cubic Ag2O [Pn-3m, no. 224], (111) surface, 8.3 Å film | LAK (remark: doubtful: it includes the strain energy of another functional's geometry) | γ_surf: 0.64 J/m^2
PbSnSe2 [P4/nmm, no. 129], (100) surface, 8.7 Å film | PBEsol (remark: doubtful: it includes the strain energy of another functional's geometry) | γ_surf: 0.41 J/m^2
fcc Co, (001) surface, 5.2 Å film | PBEsol | γ_surf: 3.03 J/m^2 [experiment: Co (Fm-3m): mean surface energy = 2.282 J/m² (high temperature, near melting point)]
B2 TiRu, (110) surface, 10.8 Å film | PET-MAD-S 1.6 (machine-learned potential) | γ_surf: 2.79 J/m^2